First-principles data

According to DFT (r2SCAN), SrAu$_{6}$Ge$_{2}$ (C2/m, #12) has an absolute value of the nuclear quadrupole coupling constant of germanium of 21.3 MHz and a highest pure quadrupole resonance frequency of germanium of 3.38 MHz. At the r²SCAN+rVV10 level, Si$_{2}$C$_{2}$H$_{3}$Cl$_{5}$ (P$\bar{1}$, #2) shows a hole effective mass m$_{h}$* at 18° from the b* axis of 1.4 m_0, a hole effective mass at 20 degrees from the crystallographic c direction of 6.3 m_0 and a m$_{h}$* (22° from a) of 8.8 m_0. According to DFT (r2SCAN), Hf$_{4}$AlGeN$_{2}$ (P$\bar{6}$m2, #187) has a Hf 5d partial density of states at the Fermi level per eV per Hf atom of 0.50, an Al 3p partial density of states at the Fermi level per eV per Al atom of 0.15, a Ge 4s partial density of states at the Fermi level per eV per Ge atom of 0.012, a Ge 4p partial density of states at the Fermi level per eV per Ge atom of 0.23 and a N 2p partial density of states at the Fermi level per eV per N atom of 0.061. According to DFT (r2SCAN), Zn$_{2}$GaAl (P4/mmm, #123) has a spectral reflectance R(λ) at 450 nm of 87 %, a spectral reflectance R(λ) at 550 nm of 87 %, a spectral reflectance R(λ) at 633 nm of 81 % and a spectral reflectance R(λ) at 650 nm of 81 %.